Computed values

Calculations on CoNb₂ [I4/mcm] with PBEsol+DMFT yield a largest lasting moment of a d shell in the paramagnet of 0.086 μB, a largest instantaneous moment of a d shell of 1.746 μB and a mass enhancement of the quasiparticles of 1.167. With PBEsol+DMFT, we obtain for CoIr₂MgC [P4/mmm] a largest lasting moment of a d shell in the paramagnet of 0.626 μB, a largest instantaneous moment of a d shell of 1.487 μB and a mass enhancement of the quasiparticles of 1.764. Calculations on HfNbSe2Te2 [P3m1] with PBEsol+DMFT yield a largest lasting moment of a d shell in the paramagnet of 0.275 μB, a largest instantaneous moment of a d shell of 1.764 μB and a mass enhancement of the quasiparticles of 1.167. Calculations on V₄TaZr [F4̄3m] (superlattice with a 1 + 1 repeat) with PBEsol+DMFT yield a largest lasting moment of a d shell in the paramagnet of 0.283 μB, a largest instantaneous moment of a d shell of 1.894 μB and a mass enhancement of the quasiparticles of 1.198. With PBEsol+DMFT, we obtain for an atomically thin sheet of Ga₂Mn₂Se₅ (remark: not the ground state) a largest lasting moment of a d shell in the paramagnet of 4.476 μB and a largest instantaneous moment of a d shell of 4.521 μB. With PBEsol+DMFT, we obtain for vanadium disulfide [P3̄m1] a largest lasting moment of a d shell in the paramagnet of 0.347 μB, a largest instantaneous moment of a d shell of 1.821 μB and a mass enhancement of the quasiparticles of 1.352. Calculations on RuPd₅ [Cmmm] with PBEsol+DMFT yield a largest lasting moment of a d shell in the paramagnet of 1.023 μB, a largest instantaneous moment of a d shell of 1.860 μB and a mass enhancement of the quasiparticles of 1.563. With PBEsol+DMFT, we obtain for ZrCrV4C2 [Amm2] (1 + 1 superlattice) a largest lasting moment of a d shell in the paramagnet of 0.342 μB, a largest instantaneous moment of a d shell of 2.059 μB and a mass enhancement of the quasiparticles of 1.266.